Relaxed structures from a DFT study of Nb on Si's site at the C core of the basal 90° Shockley partial in SiC (P63mc)

They can include metastable forms and reference structures, such as a clean host or a free molecule. Learned potentials proposed many of the starting structures, and made any amorphous part.

The defect in the dipole's cell (C448NbSi447, net moment 1 μB), relaxed in r2SCAN:
896
Lattice="19.5304 -20.1947 -1.4829 17.7455 20.1947 1.5496 0 0 12.3107" pbc="T T T"
C 7.001 -2.976 -0.084
Si 5.321 -2.25 -0.103
C 19.101 -17.97 -0.036
Si 20.899 -17.345 -0.035
C 20.983 -15.451 -0.01
C 15.689 -15.426 -0.016
Si 17.463 -14.803 -0.009
Si 22.775 -14.826 -0.001
C 17.5 -12.909 0.013
C 22.815 -12.92 0.025
Si 15.738 -12.278 0.013
Si 21.042 -12.286 0.022
C 10.429 -10.416 0.019
C 15.738 -10.4 0.032
C 21.053 -10.391 0.041
Si 13.966 -9.784 0.032
Si 19.274 -9.761 0.041
C 8.65 -7.949 0
Si 10.423 -7.355 0.032
C 31.812 -5.316 0.027
Si 6.934 -4.849 -0.039
Si 28.18 -4.575 0.037
C 33.733 -2.812 -0.01
C 28.169 -2.601 0.001
Si 31.966 -2.15 -0.025
Si 26.388 -12.311 0.05
C 26.399 -10.394 0.054
Si 24.62 -9.746 0.051
C 13.947 -7.908 0.052
C 19.253 -7.865 0.06
C 24.616 -7.83 0.066
C 29.973 -7.823 0.053
Si 15.701 -7.262 0.06
Si 21.024 -7.231 0.067
Si 26.4 -7.176 0.068
C 10.418 -5.505 0.057
C 15.652 -5.379 0.087
C 20.971 -5.339 0.089
C 26.384 -5.255 0.082
Si 12.145 -4.819 0.084
Si 17.398 -4.729 0.093
Si 22.74 -4.693 0.096
C 12.094 -2.931 0.142
C 17.29 -2.836 0.121
C 22.623 -2.799 0.126
Si 15.498 -2.219 0.134
Si 20.797 -2.187 0.121
Si 26.226 -2.075 0.133
C 20.578 -0.304 0.14
Si 18.772 0.323 0.131
Si 10.334 -2.38 0.198
C 15.256 -0.334 0.155
Si 13.425 0.28 0.2
Si 24.048 0.369 0.196
C 25.842 -0.22 0.301
C 9.887 -0.551 0.476
C 8.298 -0.547 1.109
C 29.62 -0.195 1.302
C 4.427 -2.876 1.443
Si 7.888 -2.385 1.439
Si 2.704 -2.213 1.448
C 2.92 -0.317 1.415
Si 4.745 0.296 1.372
Si 31.41 0.386 1.423
C 4.934 2.187 1.435
Si 6.774 2.776 1.448
Si 18.244 -17.333 1.505
C 23.655 -15.469 1.535
C 18.328 -15.442 1.526
Si 14.833 -14.779 1.526
Si 20.11 -14.812 1.532
C 14.858 -12.896 1.548
Si 13.092 -12.275 1.549
Si 7.769 -7.348 1.532
C 7.782 -5.491 1.513
C 30.998 -2.759 1.528
Si 34.666 -2.185 1.522
Si 29.208 -2.051 1.499
C 34.876 -0.292 1.487
Si 36.679 0.333 1.499
C 31.586 2.274 1.496
Si 33.36 2.881 1.51
Si 28.166 3.02 1.524
C 6.818 4.683 1.502
C 28.179 4.868 1.539
Si 29.948 5.449 1.537
Si 10.43 10.441 1.546
C 15.799 12.31 1.53
C 21.1 12.284 1.531
Si 17.584 12.932 1.526
Si 22.872 12.888 1.531
Si 12.242 12.976 1.529
C 17.643 14.825 1.503
C 22.908 14.765 1.506
Si 14.098 15.485 1.501
Si 19.433 15.452 1.497
C 19.55 17.349 1.465
Si 17.807 17.995 1.467
C 20.152 -12.913 1.556
C 25.488 -12.942 1.582
Si 18.384 -12.284 1.555
Si 23.712 -12.293 1.57
C 13.089 -10.409 1.566
C 18.39 -10.396 1.575
C 23.726 -10.388 1.585
Si 11.315 -9.809 1.561
Si 16.616 -9.767 1.575
Si 21.943 -9.754 1.584
Si 27.292 -9.745 1.597
C 11.306 -7.948 1.569
C 16.593 -7.878 1.595
C 21.93 -7.851 1.603
C 27.296 -7.817 1.603
Si 13.058 -7.301 1.589
Si 18.356 -7.244 1.603
Si 23.708 -7.209 1.608
Si 29.08 -7.169 1.591
C 13.025 -5.427 1.617
C 18.3 -5.357 1.626
C 23.667 -5.31 1.629
C 29.092 -5.235 1.577
Si 9.546 -4.91 1.596
Si 14.759 -4.754 1.629
Si 20.058 -4.714 1.633
Si 30.924 -4.659 1.563
Si 25.447 -4.645 1.632
C 21.25 2.229 1.647
C 26.43 2.389 1.638
Si 17.703 2.838 1.643
Si 22.987 2.876 1.646
C 12.238 4.677 1.609
C 17.616 4.727 1.613
C 22.921 4.761 1.61
Si 8.624 5.296 1.57
Si 14.022 5.334 1.607
Si 19.38 5.365 1.608
Si 24.664 5.431 1.595
C 8.635 7.226 1.561
C 13.992 7.242 1.581
C 19.34 7.258 1.583
C 24.643 7.301 1.575
C 29.954 7.319 1.557
Si 12.204 7.867 1.573
Si 17.559 7.88 1.579
Si 22.869 7.895 1.577
Si 28.18 7.921 1.559
C 12.207 9.78 1.553
C 17.55 9.771 1.557
C 22.857 9.767 1.56
Si 15.776 10.408 1.552
Si 21.089 10.397 1.554
Si 26.398 10.381 1.562
C 9.556 -3.079 1.68
C 14.663 -2.86 1.666
C 19.941 -2.821 1.658
C 25.353 -2.746 1.669
Si 12.881 -2.259 1.688
Si 18.134 -2.202 1.659
Si 23.489 -2.157 1.67
C 17.923 -0.316 1.672
C 23.22 -0.279 1.722
Si 16.108 0.31 1.685
Si 21.42 0.338 1.683
C 10.512 2.097 1.666
C 15.94 2.203 1.654
Si 12.306 2.774 1.656
C 12.578 -0.375 1.769
Si 10.705 0.201 1.911
Si 26.623 0.544 1.883
Si 7.487 0.211 2.754
Si 28.832 0.547 2.805
C 5.612 -0.358 2.879
C 19.101 -17.97 3.042
Si 20.899 -17.345 3.043
Si 6.932 -4.852 3.036
C 6.999 -2.978 2.98
Si 5.322 -2.252 2.968
C 32.235 -0.263 2.976
Si 2.065 0.323 2.96
Si 34.033 0.349 3.02
C 7.683 2.109 2.977
C 2.237 2.214 2.983
C 34.204 2.239 3.046
C 29.008 2.394 3.041
Si 4.052 2.829 2.98
Si 30.767 2.942 3.043
Si 5.928 5.336 3.04
C 14.974 14.841 3.044
C 20.286 14.807 3.041
Si 22.067 15.422 3.036
Si 16.776 15.465 3.038
C 16.891 17.363 3.011
C 20.983 -15.451 3.068
C 15.689 -15.426 3.062
Si 17.463 -14.803 3.068
Si 22.775 -14.825 3.077
C 17.5 -12.909 3.09
C 22.815 -12.92 3.103
Si 15.737 -12.279 3.09
Si 21.042 -12.286 3.1
Si 26.389 -12.312 3.127
C 10.429 -10.42 3.096
C 15.738 -10.399 3.109
C 21.053 -10.391 3.119
C 26.4 -10.394 3.132
Si 13.965 -9.783 3.108
Si 19.274 -9.761 3.118
Si 24.62 -9.747 3.129
C 8.65 -7.953 3.076
C 13.946 -7.904 3.125
C 19.254 -7.865 3.138
C 24.617 -7.83 3.144
C 29.973 -7.823 3.131
Si 10.424 -7.361 3.106
Si 15.701 -7.262 3.136
Si 21.025 -7.231 3.145
Si 26.4 -7.176 3.145
C 10.417 -5.513 3.127
C 31.812 -5.316 3.104
Si 28.18 -4.575 3.114
C 33.734 -2.812 3.068
C 28.169 -2.601 3.079
Si 31.966 -2.15 3.053
C 9.527 4.631 3.127
C 25.545 4.831 3.135
C 30.812 4.815 3.07
Si 11.32 5.299 3.139
Si 16.71 5.354 3.147
Si 22.031 5.381 3.145
Si 27.3 5.465 3.089
C 11.31 7.223 3.114
C 16.671 7.252 3.121
C 21.996 7.267 3.12
C 27.295 7.325 3.096
Si 9.53 7.869 3.099
Si 14.885 7.874 3.116
Si 20.22 7.883 3.118
Si 25.52 7.912 3.109
C 9.537 9.791 3.086
C 14.882 9.773 3.094
C 20.207 9.767 3.096
C 25.511 9.773 3.101
Si 13.105 10.418 3.088
Si 18.438 10.404 3.091
Si 23.738 10.386 3.095
C 13.126 12.33 3.07
C 18.457 12.299 3.068
C 23.741 12.26 3.075
Si 14.919 12.945 3.065
Si 20.233 12.918 3.065
C 15.651 -5.378 3.162
C 20.972 -5.34 3.166
C 26.384 -5.255 3.159
Si 12.143 -4.821 3.158
Si 17.398 -4.729 3.169
Si 22.741 -4.693 3.174
C 12.089 -2.934 3.21
C 17.285 -2.836 3.195
C 22.625 -2.799 3.204
Si 10.325 -2.4 3.221
Si 15.491 -2.219 3.205
Si 20.799 -2.187 3.198
Si 26.226 -2.075 3.211
C 15.259 -0.334 3.233
C 20.579 -0.304 3.218
Si 18.773 0.323 3.208
C 13.247 2.173 3.206
C 18.607 2.215 3.185
C 23.867 2.26 3.191
Si 9.543 2.697 3.153
Si 15.021 2.819 3.188
Si 20.358 2.851 3.181
Si 25.57 2.97 3.175
C 14.936 4.711 3.152
C 20.276 4.737 3.152
Si 13.432 0.281 3.28
Si 24.048 0.369 3.274
C 25.842 -0.22 3.379
C 9.898 -0.567 3.544
C 8.308 -0.558 4.184
C 29.62 -0.195 4.379
Si 4.752 0.295 4.443
C 4.418 -2.876 4.512
Si 7.881 -2.394 4.499
Si 2.7 -2.213 4.521
C 2.923 -0.317 4.488
Si 31.41 0.385 4.501
C 4.935 2.186 4.51
Si 6.776 2.769 4.523
C 19.544 17.349 4.541
Si 17.803 17.996 4.544
C 18 19.892 4.52
Si 18.243 -17.333 4.583
C 23.656 -15.47 4.612
C 18.328 -15.442 4.604
Si 14.833 -14.779 4.604
Si 20.11 -14.812 4.61
C 14.858 -12.897 4.626
C 20.152 -12.913 4.634
Si 13.093 -12.276 4.626
Si 18.384 -12.284 4.633
Si 23.712 -12.294 4.647
C 13.091 -10.412 4.642
Si 11.316 -9.815 4.636
C 11.308 -7.957 4.642
Si 7.766 -7.354 4.609
C 7.778 -5.499 4.588
Si 30.924 -4.659 4.64
C 30.998 -2.759 4.606
Si 34.666 -2.185 4.601
Si 29.208 -2.051 4.577
C 34.876 -0.292 4.564
Si 36.678 0.333 4.576
C 31.586 2.274 4.574
Si 33.36 2.881 4.587
Si 28.166 3.019 4.602
C 6.819 4.678 4.578
C 28.179 4.867 4.617
Si 8.626 5.29 4.646
Si 29.948 5.448 4.614
C 8.636 7.222 4.638
C 29.954 7.317 4.634
Si 28.18 7.918 4.637
C 12.207 9.779 4.63
C 17.55 9.771 4.634
C 22.856 9.766 4.637
Si 10.43 10.44 4.624
Si 15.776 10.408 4.629
Si 21.088 10.396 4.631
Si 26.398 10.378 4.639
C 15.799 12.31 4.607
C 21.099 12.283 4.608
Si 17.583 12.931 4.603
Si 22.871 12.887 4.608
Si 12.242 12.976 4.607
C 17.641 14.824 4.58
C 22.906 14.763 4.583
Si 14.098 15.485 4.579
Si 19.43 15.452 4.574
C 25.488 -12.943 4.658
C 18.39 -10.396 4.653
C 23.726 -10.388 4.663
Si 16.616 -9.768 4.652
Si 21.943 -9.755 4.662
Si 27.292 -9.745 4.674
C 16.592 -7.878 4.672
C 21.93 -7.851 4.681
C 27.297 -7.817 4.681
Si 13.058 -7.304 4.664
Si 18.356 -7.245 4.68
Si 23.708 -7.209 4.686
Si 29.08 -7.169 4.669
C 13.025 -5.429 4.691
C 18.301 -5.357 4.702
C 23.667 -5.31 4.706
C 29.092 -5.235 4.655
Si 9.543 -4.926 4.661
Si 14.758 -4.756 4.704
Si 20.058 -4.714 4.709
Si 25.447 -4.645 4.71
C 9.549 -3.095 4.693
C 14.66 -2.862 4.739
C 19.941 -2.822 4.733
C 25.353 -2.746 4.747
Si 18.135 -2.202 4.733
Si 23.489 -2.157 4.748
C 17.925 -0.316 4.748
C 10.512 2.086 4.74
C 15.94 2.203 4.731
C 21.25 2.229 4.725
C 26.43 2.389 4.716
Si 12.306 2.771 4.733
Si 17.703 2.838 4.72
Si 22.987 2.876 4.724
C 12.237 4.674 4.687
C 17.616 4.726 4.691
C 22.921 4.76 4.688
Si 14.021 5.332 4.685
Si 19.38 5.365 4.685
Si 24.664 5.43 4.672
C 13.992 7.24 4.658
C 19.339 7.258 4.66
C 24.643 7.3 4.652
Si 12.204 7.866 4.651
Si 17.559 7.88 4.657
Si 22.869 7.894 4.655
Si 12.877 -2.263 4.757
C 12.583 -0.378 4.846
C 23.22 -0.279 4.799
Si 16.112 0.31 4.761
Si 21.42 0.338 4.761
Si 10.713 0.187 4.984
Si 26.623 0.544 4.961
Si 7.486 0.206 5.831
Si 28.832 0.547 5.883
C 6.971 -2.984 6.03
Si 5.308 -2.251 6.034
C 5.61 -0.359 5.953
Si 2.066 0.322 6.035
C 19.102 -17.97 6.12
Si 20.899 -17.345 6.121
C 20.983 -15.451 6.145
C 15.689 -15.426 6.14
Si 17.463 -14.803 6.146
Si 6.924 -4.859 6.108
C 33.734 -2.812 6.146
Si 31.966 -2.15 6.131
C 32.235 -0.263 6.054
Si 34.033 0.349 6.098
C 7.684 2.104 6.053
C 2.238 2.213 6.06
C 34.204 2.238 6.124
C 29.008 2.394 6.119
Si 4.053 2.828 6.057
Si 30.767 2.942 6.121
C 30.812 4.815 6.148
Si 5.929 5.335 6.117
C 13.126 12.329 6.148
C 18.456 12.299 6.146
Si 14.919 12.945 6.143
Si 20.231 12.917 6.142
C 14.974 14.841 6.121
C 20.284 14.806 6.117
Si 22.063 15.421 6.111
Si 16.776 15.465 6.116
C 16.891 17.363 6.09
Si 22.776 -14.826 6.154
C 17.5 -12.91 6.168
C 22.815 -12.921 6.18
Si 15.738 -12.279 6.168
Si 21.042 -12.287 6.177
Si 26.389 -12.313 6.205
C 10.43 -10.418 6.175
C 15.739 -10.4 6.187
C 21.053 -10.391 6.196
C 26.4 -10.395 6.21
Si 13.966 -9.785 6.184
Si 19.274 -9.761 6.196
Si 24.62 -9.747 6.207
C 8.647 -7.959 6.153
C 13.946 -7.909 6.199
C 19.253 -7.865 6.216
C 24.617 -7.83 6.222
C 29.973 -7.823 6.208
Si 10.425 -7.375 6.177
Si 15.701 -7.263 6.212
Si 21.024 -7.231 6.222
Si 26.4 -7.176 6.223
C 10.42 -5.535 6.188
C 15.652 -5.38 6.236
C 20.971 -5.34 6.244
C 26.384 -5.255 6.237
C 31.812 -5.316 6.182
Si 12.141 -4.831 6.233
Si 17.399 -4.73 6.244
Si 28.18 -4.575 6.192
C 28.169 -2.601 6.157
Si 10.311 -2.42 6.235
Si 9.544 2.693 6.228
C 9.527 4.628 6.203
C 14.936 4.71 6.23
C 20.276 4.737 6.229
C 25.545 4.831 6.212
Si 11.32 5.298 6.216
Si 16.71 5.353 6.224
Si 22.031 5.381 6.222
Si 27.301 5.465 6.167
C 11.31 7.222 6.192
C 16.672 7.252 6.199
C 21.996 7.266 6.197
C 27.295 7.325 6.175
Si 9.531 7.867 6.177
Si 14.885 7.873 6.194
Si 20.22 7.883 6.195
Si 25.52 7.91 6.187
C 9.537 9.79 6.163
C 14.882 9.773 6.172
C 20.207 9.766 6.174
C 25.511 9.77 6.178
Si 13.105 10.418 6.166
Si 18.437 10.403 6.169
Si 23.737 10.383 6.173
C 23.738 12.257 6.152
Si 22.74 -4.693 6.252
C 12.084 -2.941 6.282
C 17.29 -2.837 6.268
C 22.624 -2.799 6.282
Si 15.499 -2.219 6.273
Si 20.797 -2.187 6.276
Si 26.226 -2.075 6.288
C 15.263 -0.334 6.308
C 20.578 -0.304 6.296
Si 18.772 0.322 6.286
C 13.247 2.171 6.283
C 18.606 2.215 6.263
C 23.867 2.26 6.269
Si 15.021 2.818 6.266
Si 20.358 2.851 6.259
Si 25.57 2.97 6.252
Si 13.435 0.279 6.356
Si 24.047 0.369 6.352
C 25.842 -0.22 6.457
C 9.892 -0.591 6.632
C 8.291 -0.568 7.267
Si 7.847 -2.403 7.542
C 29.62 -0.195 7.457
Si 4.747 0.294 7.519
C 9.459 -3.182 7.605
C 4.433 -2.877 7.597
Si 2.708 -2.214 7.603
C 2.922 -0.318 7.564
C 34.877 -0.292 7.642
Si 31.41 0.385 7.579
C 4.935 2.185 7.587
Si 6.777 2.77 7.6
C 19.549 17.349 7.621
Si 17.806 17.995 7.623
C 18.001 19.891 7.597
Si 18.244 -17.333 7.661
C 23.656 -15.47 7.689
C 18.328 -15.442 7.682
Si 14.833 -14.778 7.682
Si 20.11 -14.812 7.688
C 14.857 -12.896 7.703
C 20.152 -12.913 7.711
C 25.488 -12.943 7.736
Si 13.092 -12.274 7.704
Si 18.384 -12.284 7.711
Si 23.713 -12.294 7.725
C 13.089 -10.408 7.72
C 18.39 -10.395 7.73
C 23.726 -10.388 7.741
Si 11.314 -9.809 7.718
Si 16.615 -9.767 7.73
Si 21.943 -9.755 7.74
C 11.303 -7.946 7.727
Si 7.756 -7.367 7.685
Si 13.061 -7.311 7.739
Si 29.08 -7.169 7.746
C 7.758 -5.521 7.663
C 29.092 -5.235 7.733
Si 9.52 -4.965 7.705
Si 30.924 -4.659 7.718
C 30.998 -2.759 7.684
Si 34.667 -2.185 7.678
Si 29.208 -2.051 7.655
Si 36.68 0.333 7.654
C 31.586 2.274 7.652
Si 33.36 2.881 7.665
Si 28.166 3.02 7.679
C 6.819 4.679 7.654
C 28.179 4.868 7.694
Si 8.627 5.289 7.724
Si 29.949 5.449 7.692
C 8.636 7.222 7.715
C 13.992 7.241 7.736
C 19.34 7.257 7.738
C 24.643 7.3 7.731
C 29.955 7.318 7.712
Si 12.204 7.866 7.728
Si 17.559 7.88 7.734
Si 22.868 7.892 7.732
Si 28.181 7.919 7.715
C 12.207 9.78 7.708
C 17.55 9.771 7.712
C 22.855 9.763 7.714
Si 10.43 10.44 7.701
Si 15.776 10.408 7.706
Si 21.087 10.395 7.709
Si 26.397 10.374 7.716
C 15.799 12.31 7.685
C 21.096 12.281 7.685
Si 17.583 12.931 7.681
Si 22.867 12.883 7.685
Si 12.242 12.976 7.684
C 17.642 14.824 7.658
C 22.9 14.759 7.658
Si 14.098 15.485 7.657
Si 19.432 15.451 7.652
Si 27.292 -9.745 7.752
C 16.591 -7.877 7.75
C 21.93 -7.851 7.758
C 27.296 -7.817 7.758
Si 18.354 -7.244 7.758
Si 23.708 -7.209 7.764
C 13.032 -5.444 7.759
C 18.299 -5.356 7.781
C 23.667 -5.31 7.784
Si 14.762 -4.758 7.778
Si 20.057 -4.714 7.788
Si 25.446 -4.645 7.787
C 14.678 -2.864 7.804
C 19.939 -2.822 7.812
C 25.352 -2.746 7.825
Si 12.901 -2.264 7.824
Si 18.131 -2.202 7.812
Si 23.489 -2.157 7.825
C 17.922 -0.317 7.827
Si 16.108 0.308 7.84
Si 21.419 0.338 7.839
C 10.512 2.088 7.814
C 15.939 2.201 7.81
C 21.249 2.229 7.803
C 26.43 2.389 7.793
Si 12.305 2.77 7.81
Si 17.702 2.837 7.798
Si 22.987 2.876 7.801
C 12.238 4.674 7.765
C 17.615 4.726 7.768
C 22.921 4.76 7.766
Si 14.021 5.332 7.762
Si 19.38 5.365 7.763
Si 24.664 5.43 7.75
C 12.583 -0.38 7.923
C 23.22 -0.279 7.877
Si 26.623 0.544 8.038
Si 10.699 0.189 8.078
Si 7.461 0.215 8.916
C 5.598 -0.36 9.03
Si 28.832 0.548 8.961
C 7.023 -2.977 9.137
Si 5.331 -2.253 9.124
C 32.236 -0.263 9.131
Si 2.067 0.321 9.113
C 7.683 2.111 9.13
C 2.239 2.213 9.138
Si 4.054 2.827 9.134
C 19.102 -17.97 9.197
Si 20.9 -17.345 9.198
C 20.983 -15.451 9.223
C 15.689 -15.426 9.217
Si 17.463 -14.803 9.224
Si 22.776 -14.826 9.232
C 17.5 -12.909 9.246
Si 15.737 -12.278 9.246
C 8.649 -7.949 9.232
Si 6.938 -4.854 9.19
C 33.734 -2.811 9.224
C 28.169 -2.601 9.234
Si 31.966 -2.15 9.209
Si 34.034 0.349 9.176
C 34.204 2.239 9.202
C 29.008 2.394 9.196
Si 30.767 2.942 9.198
C 30.812 4.815 9.226
Si 5.929 5.335 9.194
Si 27.301 5.465 9.244
C 9.537 9.791 9.241
C 14.882 9.774 9.249
Si 13.105 10.418 9.243
Si 18.438 10.403 9.247
C 23.731 12.249 9.229
C 13.126 12.33 9.226
C 18.456 12.299 9.224
Si 14.919 12.945 9.22
Si 20.233 12.918 9.221
C 14.974 14.841 9.199
C 20.287 14.807 9.196
Si 22.068 15.421 9.19
Si 16.777 15.465 9.194
C 16.892 17.363 9.168
C 22.815 -12.921 9.258
Si 21.042 -12.286 9.255
Si 26.389 -12.312 9.282
C 10.429 -10.417 9.253
C 15.738 -10.399 9.265
C 21.053 -10.391 9.274
C 26.399 -10.394 9.287
Si 13.965 -9.783 9.264
Si 19.274 -9.761 9.274
Si 24.62 -9.747 9.284
C 13.944 -7.905 9.281
C 19.252 -7.864 9.294
C 24.617 -7.83 9.299
C 29.973 -7.823 9.286
Si 10.42 -7.347 9.263
Si 15.699 -7.261 9.292
Si 21.024 -7.231 9.3
Si 26.4 -7.176 9.301
C 10.413 -5.477 9.278
C 15.648 -5.377 9.318
C 20.971 -5.34 9.322
C 26.384 -5.255 9.315
C 31.812 -5.316 9.26
Si 12.178 -4.853 9.311
Si 17.396 -4.729 9.324
Si 22.74 -4.693 9.329
Si 28.18 -4.575 9.27
C 17.284 -2.837 9.35
Nb 10.311 -2.36 9.268
C 18.606 2.214 9.341
C 23.867 2.26 9.346
Si 9.547 2.692 9.31
Si 15.019 2.818 9.344
Si 20.357 2.851 9.337
Si 25.57 2.97 9.33
C 9.528 4.629 9.281
C 14.937 4.711 9.307
C 20.276 4.737 9.307
C 25.545 4.831 9.29
Si 11.321 5.3 9.294
Si 16.71 5.353 9.302
Si 22.031 5.381 9.3
C 11.311 7.223 9.269
C 16.672 7.252 9.277
C 21.996 7.267 9.276
C 27.295 7.325 9.253
Si 9.531 7.868 9.254
Si 14.886 7.875 9.271
Si 20.22 7.883 9.274
Si 25.52 7.911 9.266
C 20.207 9.767 9.252
C 25.511 9.772 9.258
Si 23.734 10.38 9.251
C 12.236 -3.007 9.371
C 22.623 -2.799 9.36
Si 15.489 -2.222 9.36
Si 20.796 -2.187 9.354
Si 26.226 -2.075 9.366
C 15.257 -0.336 9.389
C 20.578 -0.304 9.374
Si 13.428 0.278 9.435
Si 18.771 0.322 9.364
Si 24.047 0.369 9.43
C 13.244 2.172 9.363
C 25.842 -0.22 9.535
C 9.783 -0.411 9.754
C 8.235 -0.517 10.381
C 29.62 -0.195 10.535
C 2.922 -0.318 10.645
Si 4.748 0.294 10.602
Si 18.244 -17.333 10.738
C 7.784 -5.487 10.746
C 4.436 -2.874 10.675
Si 7.875 -2.367 10.685
Si 2.71 -2.213 10.68
Si 29.208 -2.051 10.732
C 34.877 -0.292 10.72
Si 36.68 0.333 10.732
Si 31.41 0.386 10.656
C 4.935 2.185 10.666
C 31.586 2.274 10.729
Si 6.776 2.772 10.679
Si 33.36 2.881 10.743
C 6.819 4.681 10.732
C 17.643 14.824 10.736
C 22.909 14.765 10.738
Si 14.098 15.485 10.735
Si 19.433 15.452 10.73
C 19.551 17.349 10.699
Si 17.807 17.995 10.7
C 18.002 19.891 10.675
C 23.656 -15.469 10.767
C 18.328 -15.442 10.759
Si 14.833 -14.778 10.759
Si 20.11 -14.812 10.765
C 14.857 -12.895 10.781
C 20.152 -12.913 10.789
C 25.488 -12.942 10.814
Si 13.091 -12.273 10.782
Si 18.384 -12.284 10.788
Si 23.713 -12.294 10.803
C 13.088 -10.407 10.799
C 18.39 -10.395 10.808
C 23.726 -10.388 10.818
Si 11.313 -9.806 10.794
Si 16.615 -9.767 10.808
Si 21.943 -9.754 10.817
Si 27.291 -9.745 10.83
C 11.303 -7.941 10.802
C 16.591 -7.877 10.828
C 21.93 -7.851 10.836
C 27.296 -7.817 10.836
Si 7.769 -7.346 10.765
Si 13.061 -7.308 10.827
Si 18.355 -7.244 10.836
Si 23.708 -7.209 10.841
Si 29.08 -7.169 10.824
C 29.092 -5.235 10.81
Si 9.544 -4.902 10.838
Si 30.924 -4.659 10.796
C 30.998 -2.759 10.761
Si 34.667 -2.185 10.756
Si 28.166 3.02 10.757
C 12.242 4.684 10.843
C 17.615 4.726 10.846
C 22.921 4.76 10.843
C 28.179 4.868 10.772
Si 8.626 5.292 10.8
Si 14.024 5.337 10.84
Si 19.38 5.365 10.841
Si 24.664 5.43 10.828
Si 29.948 5.45 10.77
C 8.636 7.224 10.792
C 13.994 7.244 10.814
C 19.34 7.258 10.816
C 24.643 7.3 10.809
C 29.954 7.319 10.79
Si 12.205 7.867 10.805
Si 17.559 7.88 10.812
Si 22.869 7.893 10.811
Si 28.18 7.92 10.793
C 12.207 9.78 10.785
C 17.55 9.771 10.79
C 22.856 9.764 10.794
Si 10.43 10.44 10.779
Si 15.776 10.408 10.784
Si 21.088 10.396 10.788
Si 26.399 10.38 10.795
C 15.799 12.31 10.763
C 21.099 12.283 10.765
Si 17.584 12.932 10.759
Si 22.871 12.887 10.763
Si 12.242 12.976 10.762
C 13.03 -5.441 10.86
C 18.299 -5.356 10.859
C 23.667 -5.31 10.862
Si 14.76 -4.755 10.865
Si 20.057 -4.714 10.865
Si 25.446 -4.645 10.865
C 14.677 -2.861 10.911
C 19.939 -2.821 10.89
C 25.352 -2.746 10.902
Si 12.895 -2.261 10.929
Si 18.131 -2.202 10.891
Si 23.489 -2.157 10.903
C 17.922 -0.317 10.905
Si 16.108 0.308 10.918
Si 21.42 0.338 10.916
C 10.523 2.128 10.914
C 15.939 2.201 10.887
C 21.25 2.229 10.88
C 26.43 2.389 10.871
Si 12.31 2.786 10.893
Si 17.702 2.837 10.876
Si 22.987 2.876 10.879
C 9.547 -3.075 11.005
C 12.564 -0.379 10.995
C 23.22 -0.279 10.955
Si 26.623 0.544 11.116
Si 10.693 0.232 11.162
Si 7.453 0.225 12.002
Si 28.832 0.548 12.038
C 5.597 -0.356 12.121
C 32.235 -0.263 12.209
Si 2.067 0.322 12.192
C 7.68 2.119 12.215
C 2.239 2.213 12.216
Si 4.053 2.828 12.213
C 16.892 17.363 12.245
Si 34.034 0.349 12.253
C 34.204 2.239 12.279
C 29.008 2.394 12.274
Si 30.767 2.942 12.276
C 30.812 4.816 12.303
Si 5.929 5.336 12.272
Si 27.3 5.466 12.322
C 11.311 7.225 12.347
C 27.295 7.326 12.33
Si 9.53 7.869 12.332
Si 14.886 7.875 12.349
Si 25.52 7.913 12.343
C 9.537 9.791 12.319
C 14.882 9.774 12.327
C 20.207 9.767 12.33
C 25.512 9.774 12.335
Si 13.105 10.418 12.321
Si 18.438 10.404 12.325
Si 23.739 10.387 12.328
C 13.126 12.33 12.303
C 18.457 12.3 12.302
C 23.741 12.262 12.308
Si 14.919 12.945 12.298
Si 20.233 12.919 12.299
C 14.974 14.841 12.277
C 20.288 14.808 12.274
Si 22.07 15.423 12.269
Si 16.777 15.465 12.271
C 13.248 2.173 12.44
C 18.606 2.215 12.418
C 23.867 2.26 12.424
Si 9.543 2.712 12.392
Si 15.022 2.819 12.422
Si 20.358 2.851 12.414
Si 25.57 2.97 12.408
C 9.525 4.64 12.363
C 14.937 4.712 12.385
C 20.276 4.737 12.385
C 25.546 4.831 12.368
Si 11.321 5.303 12.372
Si 16.711 5.354 12.38
Si 22.031 5.381 12.378
C 16.672 7.253 12.355
C 21.996 7.267 12.354
Si 20.22 7.883 12.351
C 18.002 19.891 13.753
